| compound | symmetry | system | theory | remark | calculated energy band gap [eV] | observed |
|---|---|---|---|---|---|---|
| Hf2Ni2Au | P4/mbm, no. 127 | - | LDA (VWN) | - | 0.00 | - |
| TiMoC2(10-10) | R-3m, no. 166 | slab thickness = 4.4 Å | N12-SX | - | 0.00 | - |
| BaMgS2O8 | R-3, no. 148 | - | HSE06 hybrid DFT | - | 8.17 | - |
| MgCdCoAs2O8 | P1, no. 1 | - | HSEsol | - | 3.03 | - |
| MnCo3(100) | I4/mmm, no. 139 | slab thickness = 5.2 Å | HSE06 hybrid DFT | - | 0.00 | - |
| Ti2Ta2Ru3Cu(11-20) | R3m, no. 160 | slab thickness = 10.9 Å | HSE06 hybrid DFT | - | 0.00 | - |
| Ta3NbC2N2(11-20) | P-6m2, no. 187 | slab thickness = 6.0 Å | HSE06 hybrid DFT | - | 0.00 | - |
| MnCo4Al5(110) | P4/mmm, no. 123 | slab thickness = 4.0 Å | HISS | - | 0.00 | - |
| La2NiTiO6(11-20) | R-3, no. 148 | slab thickness = 5.6 Å | DFT (PBEsol) | not the ground state | 0.51 | - |
| BaZrIr(100) | P4/nmm, no. 129 | slab thickness = 7.0 Å | r2SCAN+SOC | - | 0.00 | - |
| In2Al3P3Sb2 | R3m, no. 160 | - | HSE06 hybrid DFT | - | 0.29 | - |
| MgHgZnS3(010) | Imm2, no. 44 | slab thickness = 4.0 Å | HSEsol | - | 2.95 | - |
| Cu2Al5(101) | I4/mmm, no. 139 | slab thickness = 8.3 Å | HSEsol | - | 0.00 | - |
| Ca2HFBrCl | I2_12_12_1, no. 24 | - | DFT-LDA | - | 3.99 | - |
| TaRh2(001) | I4_1/amd, no. 141 | slab thickness = 17.9 Å | DFT-LDA | - | 0.00 | - |
| Sc3NiGa3Ge2(10-10) | P-62m, no. 189 | slab thickness = 22.9 Å | HSE06 hybrid DFT | - | 0.00 | - |
| NbW6Mo5(001) | Immm, no. 71 | slab thickness = 20.1 Å | HISS | - | 0.00 | - |
| ZrAgAl | - | (001)-oriented film, ca. 11 Å thick, in the ordered crystal's own setting | HSE06 hybrid DFT | - | 0.00 | - |
| HfGe2 | P6222 | (0001) surface, 7.0 Å film | HSE06 hybrid DFT | - | 0.00 | bulk HfGe2 (Cmcm): band gap 0 eV (a metal, no gap) |
| ScZr2Au6(010) | C2/m, no. 12 | slab thickness = 23.0 Å | HISS | - | 0.00 | - |
| VMoC(11-20) | P3m1, no. 156 | slab thickness = 7.4 Å | optB88-vdW | - | 0.00 | bulk VMoC (hexagonal): band gap 0 eV (a metal, no gap) |
| KGeF2Cl(010) | P2_1/m, no. 11 | slab thickness = 11.7 Å | vdW-DF-C09 | - | 3.70 | - |
| neptunium diarsenide(100) | P4/nmm, no. 129 | slab thickness = 3.9 Å | DFT-LDA | - | 0.00 | - |
| K2HgSnTe4 | I-42m | - | r2SCAN meta-GGA | - | 0.76 | - |
| WPt8(001) | I4/mmm, no. 139 | slab thickness = 3.9 Å | HSE06 hybrid DFT | - | 0.00 | - |
| Pd5Cu4(110) | I4/mmm, no. 139 | slab thickness = 11.4 Å | HSE06 hybrid DFT | - | 0.00 | - |
| BaSI(010) | C2/m, no. 12 | slab thickness = 12.7 Å | DFT (PBEsol) | - | 1.44 | - |
| Ag4CdHgSi2Se2Te6 | Cm, no. 8 | - | DFT-LDA | doubtful: the gap is so narrow that the bands may be crossed or inverted | 0.02 | - |
| YScIr(10-10) | P-62m, no. 189 | slab thickness = 12.2 Å | r2SCAN meta-GGA | - | 0.00 | - |
| La2Cu5Au | Amm2 | - | r2SCAN meta-GGA | - | 0.00 | - |
| Pd6Cu2Ge(10-10) | P-62m, no. 189 | slab thickness = 18.8 Å | vdW-DF3-opt2 | - | 0.00 | - |
| Na2US3(010) | C2/m, no. 12 | slab thickness = 11.9 Å | r2SCAN meta-GGA | - | 0.31 | - |